Si0.5Ge0.5(100), with OH on each dimer's Si and H on its Ge, on alternate sides of the row, etch step (*Ge)2(*GeH)Si(OH) + HF(g) + HF(g) → (*Ge)2SiF(OH) + *GeH2 + HF(g) (HF breaking the Si-Ge dimer bond, with a second HF as the proton's relay), at the Si that starts bonded to O at 1.66, Ge at 2.39, Ge at 2.39 and Ge at 2.46 Å, whose 2.46 Å bond breaks, 1.22 nm² cell
functional: transition-state theory on RPBE//r2SCAN+rVV10
remark: r2SCAN+rVV10 missed its lab check on barriers; a higher saddle may lie on the way; one random arrangement of the alloy
log10 of the elementary-step rate constant in s⁻¹ from the adsorbed state at T = 25 °C: -9.1
log10 of the elementary-step rate constant in s⁻¹ from the adsorbed state at T = 250 °C: 0.2
log10 of the elementary-step rate constant in s⁻¹ from the adsorbed state at T = 600 °C: 5.2

beta-Si<sub>3</sub>N<sub>4</sub>, Mg<sub>Si</sub>-H<sub>i</sub> complex, total spin moment of 1 μB in the 0 charge state and 0 μB in the -1 charge state, with a metastable structure in the -1 charge state
functional: r2SCAN + one-dimensional multiphonon theory with HSE06 coupling
remark: from an extrapolated curve; near or past the s-wave limit, so it only shows fast capture; such values missed their lab check badly, and real capture can be far faster
hole capture cross section by direct multiphonon emission at 300 K for the defect in charge state -1: 1.2e-13 cm²

amorphous Si2N2O, reaction Si-O + CH3OH → Si-OCH3 + H-O of one molecule with one Si-O bond, at one 1.64 Å bond picked as typical, with the attacked Si bonded to 1 O and 3 N, and the leaving O to 2 Si at an angle of 114° to the bond
functional: r2SCAN+rVV10
remark: a learned potential made the glass; the attacked bond doesn't fully break; a higher saddle may lie on the way
zero-point correction to E<sub>TS</sub>, with the free gas and the empty glass as reference: 0.05 eV

amorphous InGaZnO<sub>4</sub> cooled from the melt at 3 K/ps, Zn atom (bonded to 5 O; 3.53 Å from the defect) at an O vacancy (charge +2; the missing O was bonded to 2 In and 1 Ga; nearest metals In at 2.0 Å, Ga at 2.1 Å, Ga at 2.5 Å, In at 2.7 Å and Ga at 3.3 Å)
functional: LAK on r2SCAN geometries
remark: such values missed their lab check; a learned potential made the glass
⁶⁷Zn NQCC (C_Q): 13.5 MHz

interstitially incorporated Zr in amorphous W<sub>50</sub>Si<sub>20</sub>N<sub>30</sub>, starting positions at the largest voids, after relaxation, mean over sites
functional: PBEsol on r2SCAN geometries
remark: not checked against measurements; a learned potential made the glass; the glass settled further at some sites
heat of solution relative to bulk Zr: -1.42 eV

amorphous indium gallium oxide with an atomic In:Ga ratio of 1:1, Ga atom (bonded to 4 O; to 5 O without the defect; 2.18 Å from the defect) at an O vacancy (charge +2; the missing O was bonded to 3 In and 1 Ga; nearest metals In at 2.1 Å, Ga at 2.2 Å, In at 2.3 Å, In at 2.6 Å and Ga at 3.4 Å)
functional: r2SCAN
remark: not checked against measurements; a learned potential made the glass; without the cell's charged background, about 0.2 eV higher per unit of positive charge; with the core hole its sign may differ
Ga 1s binding energy shift without final-state effects, relative to the Ga average in the defect-free film: 0.07 eV
initial-state ΔBE(Ga 1s) vs. the same atom without the defect: 0.29 eV

the reaction CHCHO* + O* → CHCO* + OH* on Rh(100)
functional: harmonic transition-state theory on RPBE//rev-vdW-DF2
log10 of the forward rate constant in s⁻¹ at 200 °C, per site at unit coverages: -1.9
log10 of the forward rate constant in s⁻¹ at 300 °C, per site at unit coverages: 0.7
log10 of the forward rate constant in s⁻¹ at 400 °C, per site at unit coverages: 2.5
log10 of the reverse rate constant in s⁻¹ at 300 °C, per site at unit coverages: -4.2

pristine Ru(10-10) surface, etch step HF(g) → F (on 1 Ru) + H (on 3 Ru) (HF breaking its H-F bond), A = 0.92 nm² per surface cell
functional: r2SCAN+rVV10
remark: r2SCAN+rVV10's magnetism here may be an artefact
interatomic F-H distance in the activated complex (bond cleaved by the reaction): 1.25 Å
lower bound on the magnitude of the transition-state imaginary frequency: 1220 cm^-1

Cu(CH<sub>3</sub>C(O)CHC(CH<sub>2</sub>)O)(ads) → Cu(ads) + CH<sub>3</sub>C(O)CHC(CH<sub>2</sub>)O(ads) on θ-CuAl<sub>2</sub>(101) (Al/Cu-terminated)
functional: harmonic transition-state theory on optB88-vdW//rev-vdW-DF2
remark: the same calculation in rev-vdW-DF2 missed its lab check on barriers; no saddle, as the path falls straight to the products
log10(k<sub>f</sub>/s⁻¹) at 200 °C: 10.6
log10(k<sub>f</sub>/s⁻¹) at 300 °C: 10.9
log10(k<sub>f</sub>/s⁻¹) at 400 °C: 11.2
log10 of the reverse rate constant in s⁻¹ at 300 °C, per site at unit coverages: 8.5

fully OH-capped 4H-SiC(0001) surface, one OH per topmost Si, ordered monolayer of the aminosilane C16H37NSi (O-H* + R-SiMe2(NMe2) → O-SiMe2R* + HNMe2, R = dodecyl), 1-molecule cell, 2.44 molecules/nm²
functional: rev-vdW-DF2
remark: this kind of calculation missed its lab check; on the hexagonally stacked one of this polytype's two terraces; such changes were mostly too negative; the uncoated slab has two close forms, which differ in work function
coating-induced work function change Δφ from the vacuum level shift under flat-band conditions: -0.19 eV

Pt (space group Fm-3m), free-standing 0.68 nm thick (111) film, 3 atomic layers, with 7.5 Cl atoms/nm² adsorbed in an ordered layer on the top face
functional: RPBE on rescaled PBEsol geometries
remark: this method missed its lab check on elements' work functions
WF (avg. of top and bottom faces): 5.52 eV

the second transition state in the aqueous oxidation of the Si-Ge bond of SiH(OH)2-GeH3 (a cluster model of SiGe) by H2SO5, 3 further explicit waters, etchant at 1 mol/L, its parts already together, multistep oxidation; at this point: H transfer
functional: B3LYP-D4/C-PCM
interatomic distance r(Si-Ge) for the bond to the departing group: 2.401 Å
imaginary-mode frequency ν<sub>i</sub> (magnitude): 444 cm^-1